scalar-relativistic ωB97M-V gives an isolated pair of neutral C and Pb atoms (lowest electronic state found, classical scattering by the repulsive part of the potential, by centre-of-mass energy) (remark: not checked against measurements) a momentum-transfer cross section (at 100 eV) of 2.98 Å², a momentum-transfer cross section (at 300 eV) of 1.76 Å², a momentum-transfer cross section (at 1000 eV) of 0.883 Å² and a momentum-transfer cross section (at 3000 eV) of 0.409 Å².
scalar-relativistic ωB97M-V gives a pair of neutral O and Ca atoms in vacuum (lowest-lying state found, classical elastic scattering, repulsive part of the interaction, vs. relative kinetic energy) (remark: not checked against measurements) a momentum-transfer cross section (at 100 eV) of 2.06 Å², a momentum-transfer cross section (at 300 eV) of 1.22 Å², a momentum-transfer cross section (at 1000 eV) of 0.560 Å² and a momentum-transfer cross section (at 3000 eV) of 0.223 Å².
scalar-relativistic CCSD(T) gives an isolated pair of neutral Nb and I atoms (lowest electronic state found, classical scattering by the repulsive part of the potential, by centre-of-mass energy) (remark: not checked against measurements) a momentum-transfer cross section (at 100 eV) of 5.73 Å², a momentum-transfer cross section (at 300 eV) of 3.56 Å², a momentum-transfer cross section (at 1000 eV) of 1.92 Å² and a momentum-transfer cross section (at 3000 eV) of 1.04 Å².
scalar-relativistic LDA predicts that a pair of neutral Rb and I atoms in vacuum (lowest-lying state found, classical elastic scattering, repulsive part of the interaction, vs. relative kinetic energy) (remark: not checked against measurements) has a momentum-transfer cross section (at 100 eV) of 5.78 Å², a momentum-transfer cross section (at 300 eV) of 3.48 Å², a momentum-transfer cross section (at 1000 eV) of 1.86 Å² and a momentum-transfer cross section (at 3000 eV) of 0.979 Å².
scalar-relativistic MP2 gives an isolated pair of neutral Ge and As atoms (lowest electronic state found, classical scattering by the repulsive part of the potential, by centre-of-mass energy) (remark: not checked against measurements) a momentum-transfer cross section (at 100 eV) of 3.78 Å² and a momentum-transfer cross section (at 300 eV) of 2.38 Å².
scalar-relativistic PBE0 gives a pair of neutral V and Cs atoms in vacuum (lowest-lying state found, classical elastic scattering, repulsive part of the interaction, vs. relative kinetic energy) (remark: not checked against measurements) a momentum-transfer cross section (at 100 eV) of 4.76 Å², a momentum-transfer cross section (at 300 eV) of 2.90 Å², a momentum-transfer cross section (at 1000 eV) of 1.50 Å² and a momentum-transfer cross section (at 3000 eV) of 0.774 Å².
scalar-relativistic LDA predicts that a pair of neutral Ru and W atoms in vacuum (lowest-lying state found, classical elastic scattering, repulsive part of the interaction, vs. relative kinetic energy) (remark: not checked against measurements) has a momentum-transfer cross section (at 100 eV) of 4.61 Å², a momentum-transfer cross section (at 300 eV) of 3.19 Å², a momentum-transfer cross section (at 1000 eV) of 1.93 Å² and a momentum-transfer cross section (at 3000 eV) of 1.09 Å².
scalar-relativistic CCSD(T) gives a pair of neutral C and Ni atoms in vacuum (lowest-lying state found, classical elastic scattering, repulsive part of the interaction, vs. relative kinetic energy) (remark: not checked against measurements) a momentum-transfer cross section (at 100 eV) of 1.78 Å², a momentum-transfer cross section (at 300 eV) of 1.06 Å², a momentum-transfer cross section (at 1000 eV) of 0.507 Å² and a momentum-transfer cross section (at 3000 eV) of 0.209 Å².
scalar-relativistic LDA predicts that a pair of neutral Mg and Ta atoms in vacuum (lowest-lying state found, classical elastic scattering, repulsive part of the interaction, vs. relative kinetic energy) (remark: not checked against measurements) has a momentum-transfer cross section (at 100 eV) of 3.78 Å², a momentum-transfer cross section (at 300 eV) of 2.21 Å², a momentum-transfer cross section (at 1000 eV) of 1.13 Å² and a momentum-transfer cross section (at 3000 eV) of 0.571 Å².
scalar-relativistic LDA gives an isolated pair of neutral Li and Ag atoms (lowest electronic state found, classical scattering by the repulsive part of the potential, by centre-of-mass energy) (remark: not checked against measurements) a momentum-transfer cross section (at 100 eV) of 1.99 Å², a momentum-transfer cross section (at 300 eV) of 1.04 Å², a momentum-transfer cross section (at 1000 eV) of 0.455 Å² and a momentum-transfer cross section (at 3000 eV) of 0.182 Å².
scalar-relativistic r2SCAN gives a pair of neutral Sb and Au atoms in vacuum (lowest-lying state found, classical elastic scattering, repulsive part of the interaction, vs. relative kinetic energy) (remark: not checked against measurements) a momentum-transfer cross section (at 100 eV) of 5.76 Å², a momentum-transfer cross section (at 300 eV) of 3.85 Å², a momentum-transfer cross section (at 1000 eV) of 2.22 Å² and a momentum-transfer cross section (at 3000 eV) of 1.25 Å².
scalar-relativistic PBE0 gives an isolated pair of neutral P and Fe atoms (lowest electronic state found, classical scattering by the repulsive part of the potential, by centre-of-mass energy) (remark: not checked against measurements) a momentum-transfer cross section (at 100 eV) of 2.89 Å², a momentum-transfer cross section (at 300 eV) of 1.76 Å², a momentum-transfer cross section (at 1000 eV) of 0.874 Å² and a momentum-transfer cross section (at 3000 eV) of 0.402 Å².
scalar-relativistic r2SCAN predicts that a pair of neutral N and Au atoms in vacuum (lowest-lying state found, classical elastic scattering, repulsive part of the interaction, vs. relative kinetic energy) (remark: not checked against measurements) has a momentum-transfer cross section (at 100 eV) of 2.83 Å², a momentum-transfer cross section (at 300 eV) of 1.74 Å², a momentum-transfer cross section (at 1000 eV) of 0.909 Å² and a momentum-transfer cross section (at 3000 eV) of 0.434 Å².
scalar-relativistic ωB97M-V predicts that an isolated pair of neutral He and Sb atoms (lowest electronic state found, classical scattering by the repulsive part of the potential, by centre-of-mass energy) (remark: not checked against measurements) has a momentum-transfer cross section (at 100 eV) of 1.82 Å², a momentum-transfer cross section (at 300 eV) of 0.900 Å², a momentum-transfer cross section (at 1000 eV) of 0.363 Å² and a momentum-transfer cross section (at 3000 eV) of 0.135 Å².
scalar-relativistic PBE0 predicts that a pair of neutral N and Ga atoms in vacuum (lowest-lying state found, classical elastic scattering, repulsive part of the interaction, vs. relative kinetic energy) (remark: not checked against measurements) has a momentum-transfer cross section (at 100 eV) of 2.19 Å², a momentum-transfer cross section (at 300 eV) of 1.23 Å², a momentum-transfer cross section (at 1000 eV) of 0.590 Å² and a momentum-transfer cross section (at 3000 eV) of 0.258 Å².
scalar-relativistic PBE0 predicts that a pair of neutral Cl and Se atoms in vacuum (lowest-lying state found, classical elastic scattering, repulsive part of the interaction, vs. relative kinetic energy) (remark: not checked against measurements) has a momentum-transfer cross section (at 100 eV) of 3.78 Å², a momentum-transfer cross section (at 300 eV) of 2.21 Å², a momentum-transfer cross section (at 1000 eV) of 1.08 Å² and a momentum-transfer cross section (at 3000 eV) of 0.519 Å².
scalar-relativistic MP2 gives a pair of neutral Ca and Xe atoms in vacuum (lowest-lying state found, classical elastic scattering, repulsive part of the interaction, vs. relative kinetic energy) (remark: not checked against measurements) a momentum-transfer cross section (at 100 eV) of 5.34 Å², a momentum-transfer cross section (at 300 eV) of 3.06 Å², a momentum-transfer cross section (at 1000 eV) of 1.49 Å² and a momentum-transfer cross section (at 3000 eV) of 0.735 Å².
scalar-relativistic ωB97M-V predicts that an isolated pair of neutral Cr and Ga atoms (lowest electronic state found, classical scattering by the repulsive part of the potential, by centre-of-mass energy) (remark: not checked against measurements) has a momentum-transfer cross section (at 100 eV) of 3.61 Å², a momentum-transfer cross section (at 300 eV) of 2.16 Å², a momentum-transfer cross section (at 1000 eV) of 1.10 Å² and a momentum-transfer cross section (at 3000 eV) of 0.571 Å².
scalar-relativistic ωB97M-V gives an isolated pair of neutral Ne and Bi atoms (lowest electronic state found, classical scattering by the repulsive part of the potential, by centre-of-mass energy) (remark: not checked against measurements) a momentum-transfer cross section (at 100 eV) of 3.81 Å², a momentum-transfer cross section (at 300 eV) of 2.32 Å², a momentum-transfer cross section (at 1000 eV) of 1.18 Å² and a momentum-transfer cross section (at 3000 eV) of 0.578 Å².
scalar-relativistic ωB97M-V gives an isolated pair of neutral Sr and Lu atoms (lowest electronic state found, classical scattering by the repulsive part of the potential, by centre-of-mass energy) (remark: not checked against measurements) a momentum-transfer cross section (at 100 eV) of 5.14 Å², a momentum-transfer cross section (at 300 eV) of 3.22 Å², a momentum-transfer cross section (at 1000 eV) of 1.80 Å² and a momentum-transfer cross section (at 3000 eV) of 1.00 Å².
scalar-relativistic r2SCAN gives an isolated pair of neutral Al and Zn atoms (lowest electronic state found, classical scattering by the repulsive part of the potential, by centre-of-mass energy) (remark: not checked against measurements) a momentum-transfer cross section (at 100 eV) of 2.93 Å², a momentum-transfer cross section (at 300 eV) of 1.75 Å², a momentum-transfer cross section (at 1000 eV) of 0.862 Å² and a momentum-transfer cross section (at 3000 eV) of 0.398 Å².
scalar-relativistic ωB97M-V predicts that a pair of neutral Co and Ge atoms in vacuum (lowest-lying state found, classical elastic scattering, repulsive part of the interaction, vs. relative kinetic energy) (remark: not checked against measurements) has a momentum-transfer cross section (at 100 eV) of 3.58 Å², a momentum-transfer cross section (at 300 eV) of 2.26 Å², a momentum-transfer cross section (at 1000 eV) of 1.19 Å² and a momentum-transfer cross section (at 3000 eV) of 0.604 Å².
scalar-relativistic r2SCAN predicts that a pair of neutral Ne and Cl atoms in vacuum (lowest-lying state found, classical elastic scattering, repulsive part of the interaction, vs. relative kinetic energy) (remark: not checked against measurements) has a momentum-transfer cross section (at 100 eV) of 2.31 Å², a momentum-transfer cross section (at 300 eV) of 1.31 Å², a momentum-transfer cross section (at 1000 eV) of 0.601 Å² and a momentum-transfer cross section (at 3000 eV) of 0.238 Å².
scalar-relativistic LDA gives a pair of neutral F and Co atoms in vacuum (lowest-lying state found, classical elastic scattering, repulsive part of the interaction, vs. relative kinetic energy) (remark: not checked against measurements) a momentum-transfer cross section (at 100 eV) of 2.16 Å², a momentum-transfer cross section (at 300 eV) of 1.25 Å², a momentum-transfer cross section (at 1000 eV) of 0.622 Å² and a momentum-transfer cross section (at 3000 eV) of 0.283 Å².
scalar-relativistic ωB97M-V gives an isolated pair of neutral I and Hg atoms (lowest electronic state found, classical scattering by the repulsive part of the potential, by centre-of-mass energy) (remark: not checked against measurements) a momentum-transfer cross section (at 100 eV) of 5.98 Å², a momentum-transfer cross section (at 300 eV) of 3.96 Å², a momentum-transfer cross section (at 1000 eV) of 2.31 Å² and a momentum-transfer cross section (at 3000 eV) of 1.29 Å².
scalar-relativistic CCSD(T) gives an isolated pair of neutral Kr atoms (lowest electronic state found, classical scattering by the repulsive part of the potential, by centre-of-mass energy) (remark: the same calculation in r2SCAN missed its lab check on noble gases' repulsion below 80 eV) a momentum-transfer cross section (at 100 eV) of 5.18 Å², a momentum-transfer cross section (at 300 eV) of 2.96 Å² and a momentum-transfer cross section (at 1000 eV) of 1.51 Å².
scalar-relativistic Hartree-Fock predicts that an isolated pair of neutral Zr and Cd atoms (lowest electronic state found, classical scattering by the repulsive part of the potential, by centre-of-mass energy) (remark: not checked against measurements) has a momentum-transfer cross section (at 100 eV) of 5.13 Å², a momentum-transfer cross section (at 300 eV) of 3.19 Å², a momentum-transfer cross section (at 1000 eV) of 1.82 Å² and a momentum-transfer cross section (at 3000 eV) of 0.971 Å².
scalar-relativistic MP2 gives a pair of neutral Na and Ir atoms in vacuum (lowest-lying state found, classical elastic scattering, repulsive part of the interaction, vs. relative kinetic energy) (remark: not checked against measurements) a momentum-transfer cross section (at 100 eV) of 3.60 Å², a momentum-transfer cross section (at 300 eV) of 2.20 Å² and a momentum-transfer cross section (at 1000 eV) of 1.13 Å².
scalar-relativistic ωB97M-V predicts that a pair of neutral Ca and Mo atoms in vacuum (lowest-lying state found, classical elastic scattering, repulsive part of the interaction, vs. relative kinetic energy) (remark: not checked against measurements) has a momentum-transfer cross section (at 100 eV) of 3.97 Å², a momentum-transfer cross section (at 300 eV) of 2.44 Å², a momentum-transfer cross section (at 1000 eV) of 1.30 Å² and a momentum-transfer cross section (at 3000 eV) of 0.637 Å².
scalar-relativistic MP2 predicts that a pair of neutral Ar and Lu atoms in vacuum (lowest-lying state found, classical elastic scattering, repulsive part of the interaction, vs. relative kinetic energy) (remark: not checked against measurements; less sure, as one determinant describes the pair poorly) has a momentum-transfer cross section (at 100 eV) of 4.26 Å², a momentum-transfer cross section (at 300 eV) of 2.56 Å² and a momentum-transfer cross section (at 1000 eV) of 1.36 Å².
scalar-relativistic ωB97M-V predicts that a pair of neutral Si and Ta atoms in vacuum (lowest-lying state found, classical elastic scattering, repulsive part of the interaction, vs. relative kinetic energy) (remark: not checked against measurements) has a momentum-transfer cross section (at 100 eV) of 3.93 Å², a momentum-transfer cross section (at 300 eV) of 2.41 Å², a momentum-transfer cross section (at 1000 eV) of 1.24 Å² and a momentum-transfer cross section (at 3000 eV) of 0.631 Å².
scalar-relativistic r2SCAN gives a neutral Ti atom interacting with a second neutral Ti atom in vacuum (lowest-lying state found, classical elastic scattering, repulsive part of the interaction, vs. relative kinetic energy) (remark: not checked against measurements) a momentum-transfer cross section (at 100 eV) of 3.05 Å², a momentum-transfer cross section (at 300 eV) of 1.83 Å², a momentum-transfer cross section (at 1000 eV) of 0.971 Å² and a momentum-transfer cross section (at 3000 eV) of 0.460 Å².